DFT results

1. WMoS2Se2 (space group P3m1): PET-MAD-S 1.6+D3(BJ) (machine-learned potential) volume 19.2 Å³/atom
2. In2CTe (space group R-3m), at 1.5 GPa: GGA-PBE change in volume -2.013 %
3. Li2MgI4 (space group P-42m): GGA-PBE volume 37.9 Å³/atom
4. 4H-SiC, +4.5% biaxial strain in the (0001) plane, other dimensions held: GGA-PBE calculated smallest direct gap 3.121 eV; vs measured: unstrained SiC (3C, F-43m): smallest direct gap 5.8 eV (X5v-X1c critical point transition, assigned with band calculation, reflectivity)
5. Ga3PAs2 (space group P3m1), P3m1 order with 17% unlike pairs: r2SCAN+D3(BJ) (remark: doubtful: it includes the strain energy of another functional's geometry) energy relative to the P63mc order -0.051 meV/atom
6. In2AlN3 (space group Imm2): GGA-PBEsol volume 13.6 Å³/atom
7. VSSe, 2D slab: MS2 electron affinity 5.52 eV
8. Cd4HgSe2Te3 (space group Imm2), -0.5% biaxial strain in the (100) plane: GGA-PBEsol energy relative to the unstrained cell 0.420 meV/atom, mean in-plane stress, positive in tension -0.345 GPa
9. ordered Hg0.5Zn0.5Br2, 2D slab: LAK ionization energy 7.15 eV
10. HfSnO4 (space group R-3m), at 8 GPa: r²SCAN density 9.552 g/cm³, mean distance to the nearest neighbour 2.155 Å, shortest distance from Sn to another atom 2.156 Å
11. SnZnHgTe3 (space group Imm2): r²SCAN volume 36.1 Å³/atom
12. Ba2NiVO6 (space group Fm-3m): r²SCAN largest spin moment on one atom 1.390 μB